Simulation summary

With r2SCAN, we obtain for monoclinic Eu3ZrP4O16 (Cm, No. 8) a shortest P–O bond length of 1.52 angstrom, a shortest Zr–O bond length of 2.20 angstrom and a shortest Eu–O bond length of 2.36 angstrom.

Calculations on monoclinic Al4GaAg (P21/m, No. 11) with r2SCAN yield a shortest Ga–Al bond length of 2.79 angstrom, a shortest Ag–Al bond length of 2.81 angstrom and a d_NN(Al–Al) of 2.81 angstrom.

Calculations on rhombohedral Rh3FeLi2O8 (R-3m, No. 166) with r2SCAN+U yield a shortest Li–O bond length of 2.00 angstrom, a shortest Rh–O bond length of 2.01 angstrom and a shortest Fe–O bond length of 2.04 angstrom.

Calculations on orthorhombic Pd6Mg5Sb (Cmmm, No. 65) with r2SCAN yield a shortest Mg–Pd bond length of 2.73 angstrom and a shortest Pd–Sb bond length of 2.76 angstrom.

Calculations on trigonal Ag2PtY3 (P-3m1, No. 164) with r2SCAN yield a shortest Y–Ag bond length of 3.04 angstrom and a shortest Y–Pt bond length of 3.05 angstrom.

With r2SCAN, we obtain for hexagonal Ni12Ca2Si7 (P-6, No. 174) a shortest Ni–Si bond length of 2.20 angstrom and a shortest Ca–Si bond length of 2.94 angstrom.

With r2SCAN, we obtain for YCu4In6 (I-42m) a d_NN(Cu–Cu) of 2.52 angstrom, a shortest Cu–In bond length of 2.55 angstrom and a shortest Y–In bond length of 3.28 angstrom.

Calculations on rhombohedral Ga4Pd2RuCa (R-3m, No. 166) with r2SCAN yield a shortest Pd–Ga bond length of 2.55 angstrom, a shortest Ru–Ga bond length of 2.58 angstrom and a shortest Ca–Ga bond length of 3.09 angstrom.

With r2SCAN, we obtain for rhombohedral Mn2LaSi (R3m, No. 160) a d_NN(Mn–Mn) of 2.46 angstrom, a shortest Mn–Si bond length of 2.53 angstrom and a shortest La–Si bond length of 3.19 angstrom.

With r2SCAN, we obtain for trigonal Ga2Ag3La4 (P-3m1, No. 164) a shortest Ag–Ga bond length of 2.76 angstrom, a shortest La–Ga bond length of 3.15 angstrom, a shortest La–Ag bond length of 3.21 angstrom and a d_NN(La–La) of 3.21 angstrom.

With r2SCAN+rVV10, we obtain for monoclinic Bi4Zn2Sr3 (C2/m, No. 12) a shortest Zn–Bi bond length of 2.76 angstrom and a shortest Sr–Bi bond length of 3.34 angstrom.

Calculations on Na2TlPuBr8 (P2/m) with r2SCAN+U yield a shortest Tl–Br bond length of 2.67 angstrom, a shortest Pu–Br bond length of 2.82 angstrom and a shortest Na–Br bond length of 2.88 angstrom.

With r2SCAN+rVV10, we obtain for tetragonal TlCs2IF2 (P4/mmm, No. 123) a shortest Tl–F bond length of 2.53 angstrom, a shortest Cs–F bond length of 3.12 angstrom and a shortest Tl–I bond length of 3.82 angstrom.

With r2SCAN+U+rVV10, we obtain for monoclinic Mn2HgPbCl8 (P2/m, No. 10) a shortest Mn–Cl bond length of 2.54 angstrom, a shortest Hg–Cl bond length of 2.64 angstrom and a shortest Pb–Cl bond length of 2.83 angstrom.

With r2SCAN, we obtain for orthorhombic TiMg (Cmme, No. 67) a d_NN(Ti–Ti) of 2.80 angstrom and a d_NN(Mg–Mg) of 2.88 angstrom.

With r2SCAN+rVV10, we obtain for triclinic C16H20N8O8Zn (P-1, No. 2) a shortest O–H bond length of 0.97 angstrom, a shortest N–H bond length of 1.03 angstrom, a shortest C–H bond length of 1.08 angstrom, a shortest C–O bond length of 1.25 angstrom, a shortest C–N bond length of 1.33 angstrom and a shortest Zn–N bond length of 2.11 angstrom.

Calculations on monoclinic In2Zn4Sr3 (C2/m, No. 12) with r2SCAN yield a d_NN(Zn–Zn) of 2.71 angstrom, a shortest Zn–In bond length of 2.77 angstrom and a shortest Sr–Zn bond length of 3.20 angstrom.

With r2SCAN, we obtain for rhombohedral PuCe3O8 (R-3m, No. 166) a shortest Pu–O bond length of 2.34 angstrom and a shortest Ce–O bond length of 2.35 angstrom.

Calculations on monoclinic In5KCl6 (C2/m, No. 12) with r2SCAN+rVV10 yield a shortest In–Cl bond length of 2.90 angstrom and a shortest K–Cl bond length of 2.98 angstrom.

Calculations on tetragonal TcAcPO (P4/nmm, No. 129) with r2SCAN yield a shortest Tc–P bond length of 2.35 angstrom and a shortest Ac–O bond length of 2.46 angstrom.

Calculations on rhombohedral Cu2Mg2CaSi2 (R-3m, No. 166) with r2SCAN yield a shortest Cu–Si bond length of 2.41 angstrom, a shortest Mg–Cu bond length of 2.69 angstrom and a shortest Ca–Si bond length of 3.18 angstrom.

Calculations on orthorhombic SnCdMgO4 (Imma, No. 74) with r2SCAN yield a shortest Sn–O bond length of 2.03 angstrom, a shortest Mg–O bond length of 2.10 angstrom and a shortest Cd–O bond length of 2.15 angstrom.

Calculations on Rb2SnTeS5 (Cmc21) with r2SCAN+rVV10 yield a shortest Te–S bond length of 2.30 angstrom, a shortest Sn–S bond length of 2.31 angstrom and a shortest Rb–S bond length of 3.25 angstrom.

With r2SCAN, we obtain for orthorhombic PuU3N4 (Cmmm, No. 65) a shortest U–N bond length of 2.40 angstrom and a shortest Pu–N bond length of 2.51 angstrom.